compound & symmetry & system & theory & remark & result \\
\hline
Mo & Im-3m, no. 229 & randomly distributed N interstitials, 3.0 per 100 lattice sites & r2SCAN on PBEsol geometries & - & density of states at the Fermi level 0.59 states/(eV atom) \\
Ag & Fm-3m, no. 225 & free-standing [111] NW (diameter 0.77 nm), 19 atoms per repeat & RPBE on rescaled r2SCAN geometries & - & density of states at the Fermi level 0.372 states/(eV atom) \\
NiSi & Pnma & randomly placed interstitial C atoms, 12.0 per 100 lattice sites, begun on the site that a learned potential chose & LDA on PBEsol geometries & the interstitials may not be on their most stable site; the lattice partly rebuilt itself on relaxing; a cell changed shape, which a film might not allow & density of states at the Fermi level 0.32 states/(eV atom) \\
Ru & P6$_3$/mmc, no. 194 & randomly distributed substitutional Al on Ru sites, 6.2 per 100 lattice sites & r2SCAN on PBEsol geometries & - & density of states at the Fermi level 0.78 states/(eV atom) \\
PdSi (palladium silicide) & Pnma, no. 62 & Pd lattice sites left vacant at random, 6.2 per 100 lattice sites, or 12% of the Pd sites & PBEsol & a cell changed shape, which a film might not allow & density of states at the Fermi level 0.28 states/(eV atom) \\
Cu & Fm-3m & free-standing 0.62 nm thick (111) film, 3 atomic layers, with 9 H atoms/nm² adsorbed in an ordered layer on the top face & RPBE on rescaled r2SCAN geometries & - & electronic density of states D(E$_F$) per atom of the conducting material 0.284 states/(eV atom) \\
NiSi2 & Fm-3m & antisite disorder, long-range order parameter 0.89, where 1 is ordered and 0 random & LDA on PBEsol geometries & - & density of states at the Fermi level 0.27 states/(eV atom); E − E$_{perfect}$ per atom 0.053 eV atom⁻¹ \\
Ti & P6$_3$/mmc, no. 194 & randomly distributed substitutional P on Ti sites, 6.2 per 100 lattice sites & r2SCAN on PBEsol geometries & many defects may have changed form on relaxing; a cell changed shape, which a film might not allow & density of states at the Fermi level 0.96 states/(eV atom) \\
WC & P-6m2 & free-standing 1.54 nm diameter [2-1-10] nanowire, 52 atoms per repeat, as W26C26 & RPBE on rescaled r2SCAN geometries & functionals differ widely on its moments; its moments gain little, and may vanish with more k-points & density of states at the Fermi level 0.353 states/(eV atom) \\
TiSi (titanium silicide) & Pnma, no. 62 & freestanding 0.18-nm-thick (010)-oriented thin film, 1 atomic layer & PBEsol on rescaled r2SCAN geometries & partly reconstructed from the ideal cut; functionals differ widely on its moments & Fermi-level density of states D(E$_F$) after broadening (E$_F$ lying in the energy gap) 0.0401 states/(eV atom) \\
NbP (niobium phosphide) & I4$_1$md, no. 109 & freestanding 0.67-nm-thick (100)-oriented thin film, 4 atomic layers & r²SCAN & - & density of states at the Fermi level 0.601 states/(eV atom) \\
CoSi (cobalt silicide) & P2$_1$3, no. 198 & randomly distributed N interstitials, 12.0 per 100 lattice sites & PBEsol & run without spin, though such a defect may be magnetic; not fully relaxed & density of states at the Fermi level 0.40 states/(eV atom) \\
Ir-Al compound IrAl & Pm-3m, no. 221 & freestanding 3.14-nm-thick (100)-oriented thin film, 21 atomic layers, both faces Al-terminated & RPBE on rescaled r2SCAN geometries & - & density of states at the Fermi level 0.294 states/(eV atom) \\
Co & P63/mmc & free-standing 0.45 nm diameter [0001] nanowire, 6 atoms per repeat & PBEsol & - & density of states at the Fermi level 2.64 states/(eV atom) \\
Rh-Al compound RhAl & Pm-3m, no. 221 & randomly distributed substitutional Rh on Al sites, 11.8 per 100 lattice sites, or 24% of the Al sites & r2SCAN on PBEsol geometries & a cell changed shape, which a film might not allow & density of states at the Fermi level 0.80 states/(eV atom) \\
Al-Sc compound Al$_3$Sc & Pm-3m, no. 221 & free-standing [110] NW (diameter 0.47 nm), 6 atoms per repeat, as Al4Sc2 & r²SCAN & another spin state competes & density of states at the Fermi level 0.679 states/(eV atom) \\
WSi2 & I4/mmm & free-standing 1.03 nm diameter [001] nanowire, 48 atoms per repeat, as W16Si32 & r²SCAN & - & density of states at the Fermi level 0.390 states/(eV atom) \\
Ir & Fm-3m, no. 225 & randomly distributed C interstitials, 2.9 per 100 lattice sites & LDA on PBEsol geometries & - & density of states at the Fermi level 0.90 states/(eV atom) \\
Re-Al compound Re$_2$Al & I4/mmm, no. 139 & Al lattice sites left vacant at random, 6.2 per 100 lattice sites, or 19% of the Al sites & LDA on PBEsol geometries & a cell changed shape, which a film might not allow & density of states at the Fermi level 0.47 states/(eV atom) \\
ZrN & Fm-3m & randomly placed H atoms on N sites, 5.8 per 100 lattice sites, or 12% of the N sites & LDA on PBEsol geometries & - & density of states at the Fermi level 0.33 states/(eV atom) \\
Pt & Fm-3m & free-standing 0.9 nm thick (111) film, 4 atomic layers & PBEsol & - & density of states at the Fermi level 2.24 states/(eV atom) \\
Pt-Al compound PtAl & P2$_1$3, no. 198 & freestanding 0.56-nm-thick (111)-oriented thin film, 8 atomic layers, unlike faces with the top one Pt-terminated and cut 0.87 Å above the next Al layer & PBEsol on rescaled r2SCAN geometries & - & density of states at the Fermi level 0.392 states/(eV atom) \\
Rh & Fm-3m & free-standing 1.75 nm thick (110) film, 13 atomic layers & PBEsol + non-self-consistent spin-orbit coupling on rescaled r2SCAN geometries & functionals differ widely on its moments & density of states at the Fermi level 1.37 states/(eV atom) \\
CoSi$_2$ (cobalt silicide) & Fm-3m, no. 225 & free-standing [100] NW (diameter 0.42 nm), 6 atoms per repeat, as Co2Si4 & PBEsol on rescaled r2SCAN geometries & - & density of states at the Fermi level 0.518 states/(eV atom) \\
Al-Ti compound Al$_3$Ti & I4/mmm, no. 139 & freestanding 0.79-nm-thick (101)-oriented thin film, D022 structure, 9 atomic layers, both faces Al-terminated and cut 0.87 Å above the next Al layer & r²SCAN & - & density of states at the Fermi level 0.382 states/(eV atom) \\
RuSi (ruthenium silicide) & Pm-3m, no. 221 & freestanding 0.76-nm-thick (111)-oriented thin film, 9 atomic layers, both faces Si-terminated & RPBE on rescaled r2SCAN geometries & - & density of states at the Fermi level 0.523 states/(eV atom) \\
MoSi$_2$ (molybdenum silicide) & I4/mmm, no. 139 & freestanding 2.96-nm-thick (101)-oriented thin film, 30 atomic layers, both faces Si-terminated and cut 0.99 Å above the next Mo layer & r²SCAN & - & density of states at the Fermi level 0.220 states/(eV atom) \\
Ni-Al compound Ni$_2$Al$_3$ & P-3m1, no. 164 & randomly distributed O interstitials, 12.0 per 100 lattice sites, begun on the site that a DFT search chose & LDA on PBEsol geometries & the interstitials may not be on their most stable site; many interstitials left their starting site; not fully relaxed & density of states at the Fermi level 0.26 states/(eV atom) \\
CuAl2 & I4/mcm & randomly placed interstitial O atoms, 2.9 per 100 lattice sites & PBEsol & - & density of states at the Fermi level 0.31 states/(eV atom) \\
NbAs & I41md & free-standing 1.29 nm diameter [110] nanowire, 36 atoms per repeat, as Nb18As18 & r²SCAN & partly reconstructed from the ideal cut & density of states at the Fermi level 0.440 states/(eV atom) \\
RhSi (rhodium silicide) & Pnma, no. 62 & free-standing [001] NW (diameter 0.47 nm), 8 atoms per repeat, as Rh4Si4 & RPBE on rescaled r2SCAN geometries & partly reconstructed from the ideal cut & Fermi-level density of states D(E$_F$) after broadening (E$_F$ lying in the energy gap) 0.0254 states/(eV atom) \\
Mo$_3$Si (molybdenum silicide) & Pm-3n, no. 223 & randomly distributed substitutional Si on Mo sites, 3.1 per 100 lattice sites, or 4% of the Mo sites & LDA on PBEsol geometries & - & density of states at the Fermi level 0.50 states/(eV atom) \\